DFT results

Formula; Space group; System; Theory; Softest optical mode frequency at q = 0 (negative if unstable) [cm⁻¹]
Pb2NbZrO6; P4/mmm, No. 123; in the Pb2NbTiO6 lattice; PBE; -86.85